β-gold monoselenide in C2/m, (010) facet, 5.6 Å thick by r2SCAN => work function 4.85 eV
magnesium copper phosphide MgCuP in Pnma, neutral Cu-on-P antisite defect (Cu_P), 24-site supercell by PBEsol => mean outward shift of the defect site's first shell of neighbours -0.004 Å, largest shift of a host atom 0.163 Å